{"formula": "Ta16CuGe4C8Se8", "sg": "R3m", "xc": "r²SCAN", "mean atomic volume [Å^3/atom]": 16.1}
{"formula": "Al4BiSb3", "sg": "I-42m", "case": "(102) face", "xc": "r²SCAN", "r2SCAN molecular adsorption energy of NH3 [eV]": -1.50}
{"formula": "Ti2Sb3S4", "sg": "P-1", "xc": "r2SCAN+D4", "G-modulus [GPa]": 15, "modulus of elasticity [GPa]": 39}
{"formula": "NiCuZn2", "sg": "Fm-3m", "case": "(110) face, slab: large", "xc": "RPBE", "remark": "relaxed again to a volume 8% larger than its try's", "adsorption energy of atomic hydrogen at the GGA-RPBE level [eV]": -0.14, "adsorption energy of atomic sulfur at the GGA-RPBE level [eV]": -1.21, "RPBE adsorption energy difference E_ads(H) − E_ads(S) [eV]": 1.07}
{"formula": "CaLa2Al2TiO9", "sg": "P3c1", "xc": "HSE", "calculated direct band gap [eV]": 4.86, "calculated band gap including spin-orbit coupling [eV]": 4.77}
{"formula": "CsRbW3Tc3Sb3Se3", "sg": "P21/m", "xc": "r2SCAN+rVV10", "theoretical density [g/cm³]": 7.52, "decomposition energy (negative if stable) [meV per atom]": 96, "E_coh per atom [eV per atom]": 4.91}
{"formula": "AgGaTe2", "sg": "P-4m2", "xc": "r2SCAN+rVV10", "G-modulus [GPa]": 16, "modulus of elasticity [GPa]": 44}
{"formula": "Ir2Be2Zn", "sg": "I4/mmm", "case": "(110) face", "xc": "RPBE", "adsorption energy of atomic oxygen at the GGA-RPBE level [eV]": -0.29}